First-principles data

HfS4Se2Sn2 in C2/m by PET-OMat-S+D3(BJ) (machine-learned potential) -> lowest optical phonon at the zone centre (negative if imaginary) 38.92 cm⁻¹
Ag4PdSn in C2/m by PBEsol -> lowest optical phonon at the zone centre (negative if imaginary) 74.36 cm⁻¹
FeCo2Pt in I-4m2 by EAM (force field) -> lowest optical phonon at the zone centre (negative if imaginary) 137.8 cm⁻¹
Sb2Sc6W in P-62m by MACE-MPA-0 (machine-learned potential) -> lowest optical phonon at the zone centre (negative if imaginary) 72.90 cm⁻¹
MgNiRh2 in I-4m2 by PBEsol -> lowest optical phonon at the zone centre (negative if imaginary) 163.0 cm⁻¹
Hf2SnS6 in P-31m by PET-OMat-S+D3(BJ) (machine-learned potential) -> lowest optical phonon at the zone centre (negative if imaginary) 45.45 cm⁻¹
CoFe3MnNi in P4mm by PBEsol (remark: doubtful) -> lowest optical phonon at the zone centre (negative if imaginary) 120.9 cm⁻¹
La2Ir2Pt2P3 in I-4m2 by PET-MAD-S 1.6 (machine-learned potential) -> lowest optical phonon at the zone centre (negative if imaginary) 57.32 cm⁻¹
Mg3Rh2Cu in P4/mmm by PET-OMAD-S (machine-learned potential) -> lowest optical phonon at the zone centre (negative if imaginary) 103.9 cm⁻¹
Sr3CaS4 in P4/mmm by PBEsol -> lowest optical phonon at the zone centre (negative if imaginary) 63.09 cm⁻¹
MgIrP in P21/c by PBEsol -> lowest optical phonon at the zone centre (negative if imaginary) 67.18 cm⁻¹
CaPdSeO6 in P312 by PBEsol -> lowest optical phonon at the zone centre (negative if imaginary) 186.2 cm⁻¹